Formula; Space group; Method; Average electron effective mass [m_0]
C9H14O3; P-1; r2SCAN+rVV10; 5.20
KTbTeSe; #160; r2SCAN+rVV10; 0.50
Rb2LiAmBr6; #225; r2SCAN+rVV10; 4.10
RbTcF8; #129; r2SCAN meta-GGA; 11.00
Mg2FeTa2O8; #15; r2SCAN+U; 2.80
K2TlRhBr6; R-3; r2SCAN+rVV10; 0.60
KInBr3; #147; r2SCAN+rVV10; 0.91
K2B2S7; #15; r2SCAN meta-GGA; 0.99
NaCuCdF6; #163; r2SCAN meta-GGA; 36.00
KGdGeS4; #4; r2SCAN+rVV10; 2.60
γII-dilithium manganese silicate; -; r2SCAN+U; 0.51
CdCo4O8; C2/m; r2SCAN+U; 6.20
RbKBeBr4; #11; r2SCAN+rVV10; 0.36
Rb4Ac3BiS8; #166; r2SCAN+rVV10; 0.63
InMoO4; Cmmm; r2SCAN+U; 1.70
CsUI6; #148; r2SCAN+U; 5.90
C16H14ClNO3S; #1; r2SCAN+rVV10; 7.20
Cs7Ca4(N3)15; #2; r2SCAN meta-GGA; 5.20
Mg4SnGe; R-3m; r2SCAN meta-GGA; 0.28
CsPbBiI6; #149; r2SCAN+rVV10; 1.30
Ba(AsF6)(BF4); #62; r2SCAN meta-GGA; 1.40
RbNb3O6(TeO3)2; #57; r2SCAN meta-GGA; 1.40
CeCmCl5; #11; r2SCAN+U; 16.00
Sr4Rh2TiO9; #150; r2SCAN meta-GGA; 4.80